Calculations on Pt at the Hf position in ordered Hf₀.₅Zr₀.₅O₂ [P1̄, #2] (an ordered alloy) with r²SCAN with HSE06 band edges (remark: spin-orbit coupling matters here, and is left out; less sure for a partly filled d or f shell; the carriers may be the host's own; a charge may not be stable; the host's gap may be too narrow) yield a (+2/+1) defect level above the top of the valence band of 0.33 eV and a (+2/+1) defect level below the bottom of the conduction band of 5.05 eV.